First-principles data

Task: estimate the ωB97X-D3(BJ) result for gaseous Nb(NtBu)(NEt2)3⁻ (doublet, anion of: (tert-butylimido)tris(diethylamido)niobium (TBTDEN)).
Answer: lowest Hirshfeld spin population on one diethylamido ligand 0.04 and highest Hirshfeld spin population on one diethylamido ligand 0.09

Q: What does rev-vdW-DF2//r²SCAN+rVV10 give for the reaction O-H* + O-WF5* → (O)2WF4* + HF (later ligand exchange; following O-H* + WF6 → O-WF5* + HF; the grafted W is bonded to one O and one OH of the surface) on OH-covered a-InGaZnO4 with 6.9 OH nm⁻² (1.16 nm² surface cell) (remark: not checked against measurements; one patch of a glass that a learned potential made)?
A: The ΔE_rxn (separated products) is 0.24 eV, the reaction energy, final state = products on the surface before desorption is 0.00 eV and the desorption energy of the gaseous product is 0.25 eV.

Q: What does ωB97M(2)//PBE0-D3(BJ) give for the gas-phase reaction NHCHCHNH → NHCHCHN + H?
A: The ΔH_r(T = 298 K) is 384.3 kJ/mol.

Q: What does HSE06 give for Ta_Hf in o-HfO2 (Pca21) (remark: this method missed its lab check on levels)?
A: The full width at half maximum of the emission band at 300 K for hole capture at charge 0 is 0.66 eV.

Q: What does PBE0-D3(BJ)//ωB97X-D3(BJ) give for the gas-phase dissociative ionization e⁻ + EtPO3H2 → CH3CH2PO2OH + H⁺ + 2 e⁻ (parent molecule: ethylphosphonic acid) (remark: not checked against measurements)?
A: The thermochemical threshold at 0 K is 18.23 eV.

Q: What does ωB97M-V//ωB97X-D3(BJ) give for gaseous V(iPr)Cl3 (name: trichloro(isopropyl)vanadium) (remark: not checked against measurements)?
A: The VIE is 8.81 eV, the adiabatic ionisation potential (AIP) for forming the rearranged cation is 8.12 eV, the VEA is 2.82 eV, the electron affinity (adiabatic) is 3.38 eV and the vertical detachment energy of the anion is 3.81 eV.

Q: What does RPBE//rev-vdW-DF2 give for the reaction NH* → H* + N* on Ni/Si-terminated NiSi(010) (axes b < a < c) (remark: not checked against measurements)?
A: The surface reaction energy ΔE, each adsorbate in its own cell is 0.25 eV.

Task: estimate the HSE06 on r²SCAN+rVV10 geometries result for (Ga, H) co-doped rutile TiO2 (1 Ti-site Ga and 1 interstitial H in 8 f.u.) (lowest-energy configuration found, zero stress, space group P1) (remark: not checked against measurements).
Answer: calculated E_gap 3.74 eV

Q: What does HSE06 give for N_O in monoclinic ZrO2 (P21/c) (charge +2, spin 1/2, on the O site with 3 Zr at a mean 2.09 Å, about C1 symmetry, nucleus: O with 4 Zr at 2.14 to 2.29 Å, 2.62 Å from the atom with the most spin)?
A: The ¹⁷O A-tensor eigenvalue of smallest magnitude is -1.06 MHz, the oxygen-17 hyperfine interaction tensor eigenvalue with the middle absolute value is -1.22 MHz, the principal component of A(¹⁷O) with the largest absolute value is -7.36 MHz and the A_iso^core(¹⁷O) is 1.41 MHz.

Task: estimate the r²SCAN+rVV10 result for XeF2 on the α-cristobalite SiO2(101) facet with 4.9 Si–CH3 moieties per nm² (0.61 intact molecules per nm²) (remark: at best metastable, as a reacted form is lower in r2SCAN+rVV10).
Answer: net Bader charge of the adsorbate -0.01 e and E_vac(after adsorption) − E_vac(before adsorption) 0.05 eV

Task: estimate the r²SCAN+rVV10 result for the etch step *CuCl + *Cl → CuCl2(g) (the Cu is an adatom, and takes Cl from the terrace) on Cu(100) with 5.9×10¹⁴ Cl/cm² on its terrace (1.01 nm² surface cell) (remark: not checked against measurements; the open-shell product is less sure).
Answer: reaction energy including product desorption 3.40 eV and product desorption energy 3.66 eV

Q: What does r²SCAN-D4/SMD//B3LYP-D4 with 12 explicit outer waters give for the reaction [Hg(H2O)6]²⁺ + C3H3N2⁻ ⇌ [Hg(C3H4N2)(OH)(H2O)2]⁺ + 3 H2O in aqueous solution (ligand, in any protonation state: pyrazole) (remark: the same calculation in ωB97M-V/SMD missed its lab check; the method's mean absolute error on like measurements is 1.9 log units; a structure keeps a stray imaginary mode)?
A: The common logarithm of the equilibrium binding constant at 25 °C is 14.5.

Task: estimate the harmonic transition-state theory on rev-vdW-DF2 result for the dissociation step *CH3C → *CH3 + *C on the (111) facet of Ni (remark: this method missed its lab check on barriers).
Answer: log10 k_fwd (s⁻¹) at 200 °C -7.1, log10 k_fwd (s⁻¹) at 300 °C -3.5, log10 k_fwd (s⁻¹) at 400 °C -1.0 and log10 of the reverse rate constant in s⁻¹ at 300 °C, per site at unit coverages 5.0

Task: estimate the HSE06 on r²SCAN geometries result for the twin lamella three spacings thick on (111) in Si (Fd-3m) (both faces together) (remark: not checked against measurements).
Answer: planar fault energy 38.8 mJ/m²

Q: What does PBEsol on rescaled r²SCAN geometries (VASP) give for P on Sb's site at the antiphase boundary on (110) in GaSb (F-43m) (charge 0, relative to its site in the bulk) (remark: not checked against measurements)?
A: The site energy ΔE with a coordination shell of 3 Ga and 1 Sb, 1.2 Å from the central plane of the planar defect is 0.131 eV and the segregation energy at a site with 4 gallium neighbours, 3.2 Å from the fault centre is -0.010 eV.

Task: estimate the optB88-vdW//rev-vdW-DF2 result for CpH(ads) → Cp(ads) + H(ads) on Rh(111) (remark: not checked against measurements).
Answer: surface reaction energy ΔE, each adsorbate in its own cell -0.55 eV

Task: estimate the r²SCAN+rVV10 result for a rutile TiO2 supercell (8 formula units) containing 1 oxygen vacancy and 2 In substituting for Ti (most stable configuration found, fully relaxed cell, orthorhombic Imm2, parent rutile axes with a ≤ b) (remark: this method missed its lab check; undoped rutile TiO2 comes out much too soft).
Answer: frequency of the soft mode polarized along a 219 cm^-1, polar soft-mode frequency ω_SM along b 219 cm^-1, soft-mode wavenumber along c 146 cm^-1, ratio of the soft-mode dielectric strength to the ionic permittivity along a 0.41, fraction of the b-axis ionic permittivity due to the soft mode 0.41 and relative contribution of the soft mode to the lattice dielectric constant along c 0.12

Task: estimate the transition-state theory on optB88-vdW//r²SCAN+rVV10 result for (2,4-dimethylpentadienyl)(ethylcyclopentadienyl)ruthenium adsorbed on a full inhibitor layer of butylphosphonic acid (bound by BuPO3H2 → PC4H10O3* + ½ H2; 5.7 per nm²) on clean Ru(0001) (surface cell area 1.57 nm², p = 10 Pa) (remark: not checked against measurements; the reference layer relaxed to a lower form; with estimated vibrations).
Answer: log₁₀ of the equilibrium fractional surface coverage of the undissociated molecule at 250 °C, reactions excluded -8.3

Q: What does r²SCAN + spin-orbit coupling give for SrPd4B (Pnma) (r2SCAN structure, axes b < a < c)?
A: The average Fermi velocity is 5.18 ×10⁵ m/s.

Task: estimate the r²SCAN result for an O atom (bonded to 2 In and 1 Ga; to 2 In, 1 Ga and 1 Zn without the defect; 3.53 Å from the defect) at interstitial H (charge -1; as H on metal; nearest metals In at 1.8 Å, In at 2.2 Å, Ga at 2.9 Å, In at 3.0 Å and Zn at 3.7 Å) in non-crystalline In–Ga–Zn oxide with [In]:[Ga]:[Zn] = 3:1:1 (remark: such values missed their lab check; a learned potential made the glass; usually not the lowest form at this charge; includes a lasting rearrangement of the glass).
Answer: ¹⁷O C_Q 4.31 MHz and EFG tensor asymmetry 0.15

Q: What does DD-RSH-CAM give for B_Hf in HfZrO4 (P-1) (chemically ordered alloy) (remark: this method missed its lab check)?
A: The q_max (stable charge states) is 3 e and the minimum stable charge state is -1 e.

Task: estimate the RPBE//rev-vdW-DF2 result for the surface dissociation step AlBrI3* + * → AlBrI2* + I* on Al/Sc-terminated Al3Sc(111).
Answer: activation energy from the adsorbed reactant 0.28 eV

Task: estimate the RPBE ΔSCF on r²SCAN+rVV10 geometries result for a Cl atom (bonded to 3 Mo of the surface) of reacted MoCl5 (split into Cl4Mo (on Mo and O) and Cl (on Mo)) on Mo(110)-(2×1)-O (θ = 1/2, 3-fold hollow sites) (adsorbed at a surface density of 0.89 × 10¹⁴ per cm²) (remark: its lab check passed, but had no case like this; other products may be lower).
Answer: Cl 2p3/2 binding energy (referenced to the Fermi level, calibrated to one measured line) 198.93 eV

Task: estimate the HSE06//r²SCAN+rVV10 result for the reaction OH(surface) + 1/2 F2(g) → F(surface) + 1/2 O2(g) + 1/2 H2(g) on hydroxylated rutile SnO2(110), with 4.7 terminal OH and 4.7 bridging OH per nm², after replacing 2.3 OH per nm² by F (1.29 nm² surface cell) (remark: not checked against measurements; sensitive to the slab's thickness).
Answer: average ΔE of reaction over the coverage range from zero to the present coverage -0.55 eV